GaCl3 adsorbed on bare Co(0001), coverage 1.19 per nm², intact / r2SCAN+rVV10 (remark: at best metastable, as a reacted form is lower in r2SCAN+rVV10) / slab deformation energy: 0.47 eV / deformation energy of the adsorbate: 1.09 eV / E_int between the deformed adsorbate and surface: -3.69 eV / nonlocal dispersion component of E_ads: -0.54 eV / ΔZPE_ads: 0.00 eV / highest-frequency harmonic mode of the adsorbate: 348 cm^-1
H₂O₂ adsorbed on the bare (111) facet of Ir, coverage 0.98 per nm², intact / r2SCAN+rVV10 (remark: at best metastable, as a reacted form is lower in r2SCAN+rVV10) / slab deformation energy: 0.03 eV / deformation energy of the adsorbate: 0.02 eV / E_int between the deformed adsorbate and surface: -0.84 eV / nonlocal dispersion component of E_ads: -0.23 eV / ΔZPE_ads: 0.03 eV / highest-frequency harmonic mode of the adsorbate: 3594 cm^-1
SiCl₄ on a GaN(10-10) slab terminated by one NH₂ per top Ga atom and one H per top N atom, coverage 1.01 per nm², intact / r2SCAN+rVV10 (remark: at best metastable, as a reacted form is lower in r2SCAN+rVV10) / slab deformation energy: 1.34 eV / deformation energy of the adsorbate: 3.16 eV / E_int between the deformed adsorbate and surface: -5.70 eV / nonlocal dispersion component of E_ads: -0.49 eV / ΔZPE_ads: 0.02 eV / highest-frequency harmonic mode of the adsorbate: 480 cm^-1
Sn(iPr)(NMe2)3 adsorbed on bare Cu(111), coverage 0.67 per nm², intact / r2SCAN+rVV10 (remark: partly dissociated, with a bond stretched by over 18%; at best metastable, as a reacted form is lower in r2SCAN+rVV10) / slab deformation energy: 0.22 eV / deformation energy of the adsorbate: 3.09 eV / E_int between the deformed adsorbate and surface: -5.59 eV / nonlocal dispersion component of E_ads: -1.18 eV